{"formula": "LaAuAl", "sg": "Pnma", "xc": "r2SCAN", "calculated E_gap with SO coupling [eV]": 0.00}
{"formula": "RuTaLa", "sg": "P4/nmm", "xc": "r2SCAN", "calculated E_gap with SO coupling [eV]": 0.00}
{"formula": "CuAg₂SbSe₄", "sg": "I4̄2m", "xc": "HSE06", "calculated E_gap with SO coupling [eV]": 0.00}
{"formula": "AlGa₂Pt₂NiTi₃", "sg": "Amm2", "xc": "r2SCAN", "calculated E_gap with SO coupling [eV]": 0.00}
{"formula": "Sc3Ir2Pt", "sg": "P4/mmm", "xc": "r2SCAN", "calculated E_gap with SO coupling [eV]": 0.00}
{"formula": "RaAsF", "sg": "Cmcm", "xc": "HSE06", "calculated E_gap with SO coupling [eV]": 0.00}
{"formula": "Fr₃Sb", "sg": "P6₃/mmc", "xc": "r²SCAN+rVV10", "calculated E_gap with SO coupling [eV]": 0.00}
{"formula": "V4Cr3Ir", "sg": "P4/mmm", "xc": "r2SCAN", "calculated E_gap with SO coupling [eV]": 0.00}
{"formula": "Ni₉Zr₂Sb", "sg": "P4/mmm", "xc": "r2SCAN", "calculated E_gap with SO coupling [eV]": 0.00}
{"formula": "Co₂FeW", "sg": "Fm3̄m", "xc": "r2SCAN", "calculated E_gap with SO coupling [eV]": 0.00}
{"formula": "GaAu₃Ba", "sg": "I4mm", "xc": "r2SCAN", "calculated E_gap with SO coupling [eV]": 0.00}
{"formula": "Pd₁₂Mn₃Sb", "sg": "P4/mmm", "xc": "r2SCAN", "calculated E_gap with SO coupling [eV]": 0.00}